Computed values

dissociative attachment process e + WCl₂Br → Br⁻ + WCl₂ in the gas phase
functional: ωB97M-V//ωB97X-D3(BJ)
remark: not checked against measurements; a ground state's spin is unsure
minimum energy thermochemically required for the reaction at 0 K: 0.51 eV

gas-phase dissociative electron attachment e⁻ + BH2Et → BHEt⁻ + H
functional: r2SCAN-D4//ωB97X-D3(BJ)
remark: not checked against measurements; a ground state's spin is unsure
minimum energy thermochemically required for the reaction at 0 K: 4.24 eV

the gas-phase ion-pair formation e⁻ + MoCl2(NCMe) → MoCl(NCMe)⁺ + Cl⁻ + e⁻, NCMe: acetonitrile
functional: CCSD(T)//ωB97X-D3(BJ)
remark: not checked against measurements; some of this molecule's thresholds have a large triples correction
minimum energy thermochemically required for the reaction at 0 K: 7.55 eV

gas-phase dissociative attachment (e + MoF₃(NH₂) → NH₂ + MoF₃⁻)
functional: CCSD(T)//ωB97X-D3(BJ)
remark: not checked against measurements; a ground state's spin is unsure
minimum energy thermochemically required for the reaction at 0 K: 1.60 eV